First-principles data

Within r2SCAN+rVV10, a Si atom (in SiH3; bonded to 3 H, and to 3 Mo of the surface) of the adsorbed product of the step SiH3(NiPr2) → SiH3* + NiPr2* on adsorbate-free Mo(110) (coverage 0.89 per nm²) (remark: the product may have lower forms) is found to have a shortest bond length Si-H of 1.49 Å, a longest bond length Si-H of 1.72 Å, a shortest bond length Si-Mo (to the surface) of 2.50 Å, a longest bond length Si-Mo (to the surface) of 2.57 Å and a height above the adsorbate-free surface's top heavy atom of 1.9 Å.

Within HSE06 hybrid DFT, Bi_Si in 4H-carborundum (on the 2b site with 4 C neighbours at a mean 1.89 Å) is found to have a distance from the Bi atom to its nearest neighbour, C (charge +1) of 2.13 Å and a displacement of the Bi atom from the lattice site (charge +1) of 0.00 Å.

Tetrakis(dimethylamido)hafnium adsorbed on a full inhibitor layer of methoxytrimethylsilane (bound by SiMe3(OMe) → SiC4H11O* + ½ H2; 2.7 per nm²) on bare W(110) (1.48 nm² cell, gas at 10 Pa) was studied in transition-state theory on r2SCAN+rVV10 (remark: not checked against measurements; with estimated vibrations), where its log10 of the equilibrium fractional coverage by the intact molecule, ignoring reactions (250 °C) equals -9.7.

Within r2SCAN on HSE06 geometries, the F_i–V_Ge pair in zinc-blende Si0.5Ge0.5 (an ordered alloy, charge -1, spin 1, about Cs symmetry, nucleus: Si with 4 Ge at 2.39 to 2.40 Å, 2.39 Å from the atom with the most spin, mean of 2 alike) is found to have a net spin on the atom (in its Voronoi cell) of 0.035 electrons.

Within r2SCAN on r2SCAN+rVV10 geometries, one Ne atom in hydrogenated amorphous silicon, with 10% H (modelled as H12Si108) (at one cell's lowest site, centred 2.6 Å from the nearest atom of the undisturbed glass, closest contact Ne to H 2.62 Å) (remark: not checked against measurements; a learned potential made the glass) is found to have a solution energy (from the free gas, negative if bound) of -0.05 eV.

Within transition-state theory on rev-vdW-DF2//r2SCAN+rVV10, the reaction N-H* + MoO2Br2 → N-MoO2Br* + HBr at a full inhibitor layer of acetylacetone (enol) (bound by Hacac + NH2* → C5H7O2* + NH3; 3.4 per nm²), less one molecule per cell, on amorphous Si3N4 with 4.3 NH2 and 4.3 NH per nm² (1.16 nm² cell, gas at 10 Pa) (remark: not checked against measurements; from a constrained structure, not a true saddle; its edge-sharing tetrahedra may be unusually reactive; one patch of a glass that a learned potential made; the products lie above the transition state; the slab has a lower form; with estimated vibrations) is found to have a Arrhenius activation energy of the reaction from the adsorbed state (400 °C) of 1.19 eV, a log10 of the rate constant of the reaction from the adsorbed state in s⁻¹ (400 °C) of 4.3 and a log10 of the reaction probability per collision (400 °C) of -7.4.

the gas-phase reaction [Be(OH)2]2 → 2 Be(OH)2 was studied in ωB97M(2)//PBE0-D3(BJ) (remark: not checked against measurements), where its dissociation enthalpy at 298 K equals 212.3 kJ/mol.

An O atom (bonded to 1 In and 2 Ga; 2.91 Å from the defect) at interstitial H (charge +1; as a hydroxyl; nearest metals Zn at 2.4 Å, In at 2.5 Å, In at 2.7 Å, In at 2.7 Å and Zn at 3.6 Å) in low-density amorphous InGaZnO4 (5.24 g/cm³) was studied in LAK on r2SCAN geometries (remark: such values missed their lab check; a learned potential made the glass), where its quadrupole coupling C_Q of ¹⁷O equals 4.69 MHz.

Within RPBE on r2SCAN geometries, vacancy-mediated Mo diffusion in hexagonal tantalum disilicide (TaSi2) (#180) (on Ta's site, paired with a vacancy of Ta) (remark: not checked against measurements; an upper bound; a lower path may be missing; activation energies built on it missed their lab check) is found to have a migration barrier (along [001]) of 5.46 eV, a upper bound on the migration barrier (in all three dimensions) of 5.54 eV and a top of the highest hop in which the guest moves (above the lowest guest-vacancy pair) of 5.33 eV.

the gas-phase reaction AsH2Br → AsH + HBr was studied in ωB97M-V (remark: not checked against measurements; spin-contaminated; the products need a change of spin), where its activation enthalpy at 298 K (one step) equals 227.7 kJ/mol, its Gibbs energy of activation at 298 K and 1 bar (one step) equals 223 kJ/mol, its Gibbs energy of activation at 500 K and 1 bar (one step) equals 219 kJ/mol, its Gibbs energy of activation at 700 K and 1 bar (one step) equals 216 kJ/mol and its activation entropy at 298 K and 1 bar (one step) equals 17 J/(mol K).

1,2-ethanedithiol adsorbed on amorphous HfO2 with 6.7 OH per nm² (1.19 nm² cell, gas at 10 Pa) was studied in transition-state theory on ωB97M-V//r2SCAN+rVV10 (remark: not checked against measurements; one patch of a glass that a learned potential made), where its log10 of the equilibrium fractional coverage by the intact molecule, ignoring reactions (250 °C) equals -2.4.

Within rev-vdW-DF2, an ordered monolayer of the phosphonic acid C8H19O3P (R-PO(OH)2 → RPO3H* + H*, R = octyl, H* on a surface anion) on bare rutile TiO2(110) (5.23 molecules per nm², 2 per cell) (remark: not checked against measurements; sensitive to the slab's thickness; not every molecule is bonded to the surface; protons moved, so the layer isn't quite the equation's product) is found to have a reaction energy per molecule (from the uncoated surface and the gas, negative if favourable) of -2.44 eV and a reaction energy per area (from the uncoated surface and the gas, negative if favourable) of -12.7 eV/nm².

Within DD-RSH-CAM, Rh on Al's site in alpha-Al2O3 (R-3c) (remark: less sure for a partly filled d or f shell; the host's gap may be too wide) is found to have a transition level above valence band (-2/-4) of 9.35 eV and a transition level below conduction band (-2/-4) of 0.63 eV.

Zn_i in 2H-tungsten(IV) sulfide (#194) was studied in r2SCAN+rVV10, where its distance from the Zn atom to its nearest neighbour, S (charge 0) equals 2.46 Å.

SiHCl adsorbed on the (110) facet of Mo5Si3 with Si as the terminating layer was studied in rev-vdW-DF2 (remark: this method missed its lab check), where its formation energy (against SiH4(g), HCl(g) and H2(g)) equals -1.79 eV.

Within RPBE on r2SCAN+rVV10 geometries, one Ta atom on free-standing monolayer 1H-WSe2 with one Se vacancy in the upper face (remark: the same calculation in r2SCAN+rVV10 missed its lab check) is found to have a binding energy (at its deepest site, against the free atom, positive if bound) of 5.09 eV, an energy relative to the free atom (at the transition state for passing through) of -0.84 eV, an energy relative to an adatom on the pristine sheet (at its deepest site) of -3.90 eV and an energy relative to an adatom on the pristine sheet (at the transition state for passing through) of 0.35 eV.

electron-impact ion-pair formation from gas-phase GaH(OH2) producing GaH⁻ and H2O⁺ was studied in PBE0-D3(BJ)//ωB97X-D3(BJ) (remark: not checked against measurements), where its thermochemical threshold energy at 0 K equals 12.47 eV.

A Ga atom (bonded to 4 O; to 5 O without the defect; 2.23 Å from the defect) at an O vacancy (charge +2; the missing O was bonded to 3 Ga; nearest metals Ga at 2.0 Å, Ga at 2.2 Å, Ga at 2.4 Å, Zn at 3.1 Å and Ga at 3.1 Å) in Ga-Zn-O in the amorphous phase (Ga:Zn at. ratio 2:1) was studied in r2SCAN meta-GGA (remark: not checked against measurements; a learned potential made the glass; without the cell's charged background, about 0.2 eV higher per unit of positive charge; with the core hole its sign may differ), where its initial-state Ga 1s binding-energy shift (relative to its element's mean in the defect-free film) equals 0.60 eV and its initial-state Ga 1s binding-energy shift (relative to the same atom without the defect) equals 0.62 eV.

Al substituting for Ir at the metastable form of the coincidence interface of IrAl(110) with O-terminated α-quartz SiO2(0001) (one antisite atom per 1.27 nm², matched at 10:6 surface cells, rotated by 0°, SiO2 strained by 1.4% and -0.6%) was studied in RPBE (remark: the same calculation in r2SCAN missed its lab check; an idealized interface, with no sites tried inside the SiO2; the partner has distorted; the clean interface may be only metastable; the conductor would break within itself first; the fracture surfaces are metastable; the bare oxygen-rich face may have a lower form), where its Rice-Wang change in the work of separation per antisite atom (negative if embrittling) (antisite atom on the IrAl fracture surface) equals 0.90 eV.

Within ωB97X-D3(BJ), the gas-phase silylation TS for SiH(CH3)3 + Si2H6 → CH3Si(CH3)2SiH3 + SiH4 (singlet path) is found to have a magnitude of the imaginary frequency of 354 cm-1, a Si-Si distance (additional bond between the two reactants) of 2.57 Å, a Si-Si Mayer bond order (additional bond between the two reactants) of 0.43 and a total Hirshfeld charge on the first reactant's atoms of 0.05 e.

breakdown of NH2NH already adsorbed on rhodium (111) into NH2* and NH* was studied in RPBE//rev-vdW-DF2 (remark: not checked against measurements), where its reaction energy (each species adsorbed separately) equals -1.16 eV.

Within CCSD(T)//PBE0-D3(BJ), the gas-phase reaction GaCl2(OtBu) → GaCl(OtBu) + Cl (remark: not checked against measurements) is found to have a bond dissociation enthalpy at 298 K of 410.7 kJ/mol.

e + GeH2(OH2) → H + GeH(OH2)+ + 2e (dissociative ionization, gas phase) was studied in r2SCAN-D4//ωB97X-D3(BJ) (remark: not checked against measurements), where its thermochemical threshold energy at 0 K equals 9.53 eV.

Within HSE06 hybrid DFT, the O_i–O_i pair in cubic yttrium sesquioxide (in its lowest form at each charge) (remark: the pair may not be bound; not checked against measurements) is found to have a transition level above valence band (+2/+1) of 0.41 eV, a pressure coefficient of the transition level's height above the valence band (+2/+1) of -14 meV/GPa and a pressure coefficient of the transition level's depth below the conduction band (+2/+1) of 43 meV/GPa.

An In atom (bonded to 6 O; 3.41 Å from the defect) at interstitial H (charge +1; as a hydroxyl; nearest metals Ga at 2.3 Å, Zn at 2.5 Å, In at 2.5 Å, Ga at 2.6 Å and Zn at 2.9 Å) in amorphous In-Ga-Zn oxide (In:Ga:Zn = 2:1:2) was studied in HSE06 on r2SCAN geometries (remark: such values missed their lab check, which had only other elements; a learned potential made the glass), where its quadrupole coupling C_Q of ¹¹⁵In equals 356 MHz.

an added Ga atom in a-In2O3 (Fermi level at mid-gap) was studied in r2SCAN meta-GGA (remark: not checked against measurements; a learned potential made the glass), where its most stable charge state equals 3 e.

Within ωB97M-V//ωB97X-D3(BJ), anion dissociation (PtOCl2⁻ → PtOCl + Cl⁻, gas phase) (remark: not checked against measurements; a ground state's spin is unsure; spin-contaminated) is found to have a dissociation energy at 0 K of 2.38 eV.

Within ωB97M-V//PBE0-D3(BJ), the gas-phase reaction AlH2(OEt) → AlH3 + MeCHO (remark: not checked against measurements; the saddle lies below the separated products) is found to have an activation enthalpy at 298 K (one step) of 147.9 kJ/mol, a Gibbs energy of activation at 298 K and 1 bar (one step) of 150 kJ/mol, a Gibbs energy of activation at 500 K and 1 bar (one step) of 150 kJ/mol and a Gibbs energy of activation at 700 K and 1 bar (one step) of 150 kJ/mol.

As_Si in sinoite (disilicon dinitride oxide) was studied in r2SCAN meta-GGA, where its distance from the As atom to its nearest neighbour, N (charge -1) equals 1.90 Å, its displacement of the As atom from the lattice site (charge -1) equals 0.39 Å, its distance from the As atom to its nearest neighbour, N (charge -3) equals 1.95 Å, its displacement of the As atom from the lattice site (charge -3) equals 0.65 Å, its distance from the As atom to its nearest neighbour, N (charge -4) equals 1.97 Å and its displacement of the As atom from the lattice site (charge -4) equals 1.31 Å.

Within ωB97M-V/SMD//B3LYP-D4, the aqueous cleavage of the Si-O bond of Si(OH)3-OAl(OH)3⁻ (a cluster model of a silicate of Al) by water (3 further explicit waters, in pure water, associative path) (remark: this method missed its lab check; the metal has fewer neighbors than in many solids, so may react far more easily than its film; the metal may hold too few waters; forms with a further bridge, which can be much lower, were left out) is found to have a Gibbs energy barrier at 25 °C (largest rise from the reactants or any minimum reached first) of 109.8 kJ/mol and a log10 of the Eyring rate per bond in s⁻¹ (25 °C, in pure water) of -6.4.

MoO2Cl2 adsorbed on a full inhibitor layer of trimethoxy(phenyl)silane (bound by SiPh(OMe)3 → SiC8H11O2* + CH3O*; 1.1 per nm²) on bare TiN(100) (1.78 nm² cell, gas at 10 Pa) was studied in transition-state theory on optB88-vdW//r2SCAN+rVV10 (remark: not checked against measurements; its electronic state is in doubt; with estimated vibrations), where its log10 of the equilibrium fractional coverage by the intact molecule, ignoring reactions (400 °C) equals 0.0.

F substituting for one Rh atom at a depth of 4.3 Å in Al/Rh-terminated RhAl(110) was studied in r2SCAN+rVV10 on rescaled rev-vdW-DF2 geometries (remark: the same calculation in rev-vdW-DF2 missed its lab check on pure metals), where its substitution energy (F taken from gaseous HF minus ½ H2, Rh returned to solid Rh) equals 3.36 eV.